Calculated properties

When YBiS₂Se (P2/m) is calculated with LDA (VWN) (remark: doubtful: it includes the strain energy of another functional's geometry), the Bi₂S₂Se–Y₂S₂Se mixing energy (R3̄m endmembers as reference) is 12.57 meV/atom.
When Y₃BiS₄Se₂ (Pm) is calculated with HISS+SOC (remark: doubtful: it includes the strain energy of another functional's geometry), the Bi₂S₂Se–Y₂S₂Se mixing energy (R3̄m endmembers as reference) is -4.864 meV/atom.